GGA-PBEsol predicts that AsBiLu2 (#166) has an average volume per atom of 25.3 Å3/atom.
rev-vdW-DF2 gives InPS3 (#71) (remark: doubtful) an electron effective mass m* of 0.85 m0.
revPBE predicts that a sheet of BiSb3Te6 (remark: doubtful: it includes the strain energy of another functional's geometry) has a formation energy of -0.14 eV atom⁻¹.
GGA-PBEsol gives LaO12Sb5 (#166) a theoretical direct gap Eg,dir of 3.302 eV.
GGA-PBE predicts that Ir2O8RuW (#65) (biaxially strained by -2% in the (100) plane) has a N(E) within ~0.4 eV of EF of 0.397 states/eV per atom, a strain energy of 17.95 meV/atom and a half-trace of the in-plane stress tensor (compression negative) of -12.94 GPa.
PET-OMAD-S+D3(BJ) (machine-learned potential) predicts that Al2InN4Y (#160) has an average volume per atom of 10.6 Å3/atom.
GGA-PBEsol gives C2SiTi (#156) a static k value of 19.6.
PET-MAD-S 1.6 (machine-learned potential) gives Pd2SeTe (#187) (biaxially strained by -1% in the (0001) plane) (remark: without LO-TO splitting) a highest Γ-point phonon frequency of 154 cm^-1.